DFT results

With LDA, we obtain for perovskite SrTiO$_3$ with 1 Ti replaced by Hf in a supercell of 4 formula units ((001) film at +1% biaxial strain, space group P1, pseudocubic axes a ≤ b, single domain at 0 K and fixed strain) (remark: the same calculation in r2SCAN+rVV10 missed its lab check; for one orientation of the dopants; seems to include a switch that may be irreversible; the cell is polar, so this may be a frozen ferroelectric's response; r2SCAN+rVV10 missed a lab check of how strain shifts anatase's soft mode; omits the quantum motion that keeps real SrTiO3 non-polar) a polarization induced by 1 MV/cm (normal to the film, in the softer sense) of 22.96 μC/cm² and an energy density stored at 1 MV/cm (normal to the film, in the softer sense) of 9.33 J/cm³.